Nb2Co2GaBi (I-42d) by LMBJ → theoretical widest band gap in the vicinity of the Fermi level 0.878 eV, theoretical electronic gap between occupied and empty levels 0.878 eV
PdPb2 (100) (I4/mcm), 17.2-Å-thick slab by MACE-MPA-0 (machine-learned potential) → surface energy per unit area 0.5 J/m²
Mg2SiTe4 (I-42m), Ga substituting for Si, 1 in 8 by PBEsol → theoretical widest band gap in the vicinity of the Fermi level 1.464 eV, theoretical electronic gap between occupied and empty levels 0.000 eV
Ta2Nb4CN5 (Pmm2), Hf_Ta center (next to 6 N), on 1 of 8 sublattice sites by PBEsol → N(E) within ~0.4 eV of E_F 0.341 states/eV per atom
β-mercury, Hg_i^0 center, 32-site supercell, all Δμ = 0 relative to the elemental phases by HSE06 (remark: doubtful: it includes the strain energy of another functional's geometry) → formation enthalpy 1.0 eV
VGeO4 (I41md) by PBEsol (remark: doubtful: two programs disagree under PBEsol) → optical reflectivity at a wavelength of 589 nm 27.60 %, n at 589 nm 3.175, extinction coefficient k at 193 nm 1.472
Nb6PtAl (Pm-3) by r2SCAN → atomic volume 17 Å³/atom
Hf3CP (Cmcm), B_C center, on 1 of 6 sublattice sites by MS-PBEl → N(E) within ~0.4 eV of E_F 0.393 states/eV per atom
Ba4ScNb3O12 (Im-3m), O_i^0 center, 40-site supercell by PBEsol → N(E) within ~0.4 eV of E_F 0.170 states/eV per atom
Zr3Ru2Si4 (010) (C2/m), 8.0-Å-thick slab by PBEsol → N(E) within ~0.2 eV of E_F 0.743 states/eV per atom
PdPtSi4 (Fdd2) by AM05 (remark: doubtful: it includes the strain energy of another functional's geometry) → heat of formation -0.4 eV atom⁻¹
NbIr2Cu (I4/mmm) by HSE06 → theoretical bandgap energy 0.0 eV
V2MoNi (P4/mmm) by HSE06 → theoretical bandgap energy 0.0 eV
Nb2W2S5Te3 (Pm), Ta_Nb center (4-fold site), on 1 of 4 sublattice sites by rVV10 → energy of substitution 0.1 eV
Sc4SbAs3O12 (R3m) by HSE12s → theoretical bandgap energy 5.5 eV
Fe2MnSnN (P4/mmm) by PET-OMat-S (machine-learned potential) → heat of formation -0.1 eV atom⁻¹